According to PBEsol+SOC, Na2TeBr6 [Fm-3m] has an effective mass of electrons of 0.36 m₀.